| crystal | symmetry | system | method | calculated direct band gap [eV] |
|---|---|---|---|---|
| Zr3Pd4As4 | I-42m, #121 | on the lattice of Zr3Pd4Sb4 | r2SCAN | 0.957 |
| Na2PbI4 | Cmmm, #65 | +1.2% biaxial strain in the (001) plane | DD-RSH-CAM | 4.664 |